Computed values

At the r2SCAN+rVV10 level, C26H18Br2Cl2CuN4O6S2 in P-1 shows an electrons per atom (filled shells, Br 4p) of 5.0, a band centre from the valence band top (filled shells, Br 4p) of -2.87 eV, an electrons per atom (filled shells, Cl 3p) of 5.1 and a band centre from the valence band top (filled shells, Cl 3p) of -3.43 eV.
According to DFT-HSE06, 4H-BaMnO2 has a calculated least direct gap of 2.54 eV.